{"compound": "HgZn2Te3", "space_group": "I-4m2", "method": "MS1", "hole mass (harmonic mean over directions) [m_e]": 0.107}
{"compound": "ScCuSnS3", "space_group": "Cmc21", "method": "r²SCAN", "hole mass (harmonic mean over directions) [m_e]": 1.234}
{"compound": "AuGaSe2", "space_group": "P42/m", "method": "EV93", "remark": "doubtful", "hole mass (harmonic mean over directions) [m_e]": 1.596}
{"compound": "Ge2SeTe", "space_group": "Pmc21", "method": "GLLB-SC", "hole mass (harmonic mean over directions) [m_e]": 0.554}
{"compound": "Zn2GaNO2", "space_group": "Cmc21", "method": "r²SCAN", "hole mass (harmonic mean over directions) [m_e]": 0.643}
{"compound": "ZrSnTe4", "space_group": "Cmc21", "system": "atomically thin sheet, thickness of 2 layers", "method": "r2SCAN+D3(BJ)", "hole mass (harmonic mean over directions) [m_e]": 0.422}
{"compound": "HBiSe2O6", "space_group": "Cc", "system": "sheet, 1 layer", "method": "r2SCAN+D3(BJ)", "hole mass (harmonic mean over directions) [m_e]": 2.207}
{"compound": "Y3BiO4Se2", "space_group": "Amm2", "method": "SG4", "hole mass (harmonic mean over directions) [m_e]": 0.606, "energy of mixing from Bi2O2Se and Y2O2Se in the I4/mmm structure [meV/atom]": 8.865}
{"compound": "BaMgO2", "space_group": "P4/nmm", "method": "r²SCAN", "remark": "doubtful", "hole mass (harmonic mean over directions) [m_e]": 1.546}
{"compound": "Ir4Sb4TeS3", "space_group": "R3", "method": "TASK", "hole mass (harmonic mean over directions) [m_e]": 0.434}
{"compound": "CaCr2O6", "space_group": "C2/m", "method": "mBEEF", "hole mass (harmonic mean over directions) [m_e]": 1.546, "largest spin moment on one atom [μB]": 1.123}
{"compound": "GaAlNSb", "space_group": "Cc", "method": "LDA (VWN)", "remark": "doubtful", "hole mass (harmonic mean over directions) [m_e]": 1.533}
{"compound": "Hf3SiO8", "space_group": "Immm", "method": "PBEsol", "hole mass (harmonic mean over directions) [m_e]": 1.712, "energy of mixing from HfO2 and SiO2 in the P42/mnm structure [meV/atom]": 100.6}
{"compound": "Na4In4As3P", "space_group": "P1", "method": "r²SCAN", "hole mass (harmonic mean over directions) [m_e]": 0.472, "shear modulus (Hill average) [GPa]": 15.29, "Young's modulus (Hill average) [GPa]": 39.63, "energy of mixing from NaInP and NaInAs in the C2/m structure [meV/atom]": 0.991, "Poisson's ratio (Hill average)": 0.296, "longitudinal speed of sound in a polycrystal [km/s]": 3.538}
{"compound": "K2TlCl3", "space_group": "Immm", "method": "HISS", "remark": "doubtful", "hole mass (harmonic mean over directions) [m_e]": 0.949}
{"compound": "K2PbSnGeSe4", "space_group": "Cm", "method": "r²SCAN", "remark": "doubtful", "hole mass (harmonic mean over directions) [m_e]": 0.332}
{"compound": "Ca2NF", "space_group": "Fd-3m", "method": "PBEsol", "remark": "doubtful", "hole mass (harmonic mean over directions) [m_e]": 2.910}
{"compound": "Na4Al3GaP4H4", "space_group": "Cm", "method": "r²SCAN", "hole mass (harmonic mean over directions) [m_e]": 0.825, "energy of mixing from NaAlPH and NaGaPH in the P63mc structure [meV/atom]": 0.820}
{"compound": "Mg2Hg2Te3Se", "space_group": "Pm", "method": "r²SCAN", "hole mass (harmonic mean over directions) [m_e]": 0.424, "shear modulus (Hill average) [GPa]": 14.45, "Young's modulus (Hill average) [GPa]": 38.78, "energy of mixing from MgHgTe2 and MgHgSe2 in the Pmn21 structure [meV/atom]": -11.77, "Poisson's ratio (Hill average)": 0.342, "longitudinal speed of sound in a polycrystal [km/s]": 3.221}
{"compound": "Mo2SSeTe2", "space_group": "Cm", "method": "SCAN+rVV10", "hole mass (harmonic mean over directions) [m_e]": 1.416}
{"compound": "BaBi2B2O7", "space_group": "R32", "method": "r²SCAN", "hole mass (harmonic mean over directions) [m_e]": 1.334}
{"compound": "HfZrS3Se", "space_group": "C2/m", "system": "atomically thin sheet, 1 monolayer", "method": "LDA", "hole mass (harmonic mean over directions) [m_e]": 0.192}
{"compound": "Cu4SiGeS6", "space_group": "P1", "method": "r²SCAN", "hole mass (harmonic mean over directions) [m_e]": 0.504, "energy of mixing from Cu2SiS3 and Cu2GeS3 in the Cc structure [meV/atom]": 0.456}
{"compound": "Ag4Zn4AlGa3Te12", "space_group": "P1", "method": "PBEsol", "remark": "doubtful: the gap is so narrow that the bands may be inverted", "hole mass (harmonic mean over directions) [m_e]": 0.091}